Simulation summary

HSE06 gives a boron-for-silicon substitution complexed with a germanium-for-silicon substitution in 4H-carborundum (space group P63mc) (4H polytype, charge 0, spin 1/2, on the hexagonal site of Si and the hexagonal site of Si, about C1 symmetry, nucleus: Si with 4 C at 1.86 to 1.89 Å, 1.86 Å from the atom with the most spin, the higher in isotropic coupling's size of 2 such) (remark: the isotropic part lacks core polarization) a ²⁹Si a_iso of 26.8 MHz and a silicon-29 dipolar hyperfine coupling constant (A∥ − A_iso)/2 of 0.73 MHz.
DD-PBE0 on HSE06 geometries predicts that platinum at a substitutional site complexed with selenium at a substitutional site in elemental silicon (charge +1, spin 1/2, about C1 symmetry, nucleus: Si with 4 Si at 2.35 to 2.36 Å, 5.97 Å from the atom with the most spin) (remark: sensitive to the k-mesh; rough, as it's sensitive to the k-mesh; the isotropic part lacks core polarization) has a ²⁹Si a_iso of -22.5 MHz and a silicon-29 dipolar hyperfine coupling constant (A∥ − A_iso)/2 of -3.54 MHz.
DD-PBE0 on HSE06 geometries gives a selenium-for-nitrogen substitution in β-trisilicon tetranitride (space group P63/m) (charge -2, spin 1/2, on the N site with 3 Si at a mean 1.74 Å, about C1 symmetry, nucleus: Si with 4 N at 1.70 to 1.75 Å, 5.51 Å from the atom with the most spin) (remark: this charge is never the stable one; the isotropic part lacks core polarization) a ²⁹Si a_iso of -15.4 MHz and a silicon-29 dipolar hyperfine coupling constant (A∥ − A_iso)/2 of -0.95 MHz.
HSE06 gives a phosphorus-for-silicon substitution complexed with a sulfur-for-oxygen substitution in α-quartz silicon(IV) oxide (space group P3221) (charge 0, spin 1/2, about C1 symmetry, nucleus: Si with 3 O at 1.61 to 1.62 Å and 1 S at 2.06 Å, 3.32 Å from the atom with the most spin) (remark: this charge is never the stable one; the isotropic part lacks core polarization) a ²⁹Si a_iso of -9.93 MHz and a silicon-29 dipolar hyperfine coupling constant (A∥ − A_iso)/2 of -1.70 MHz.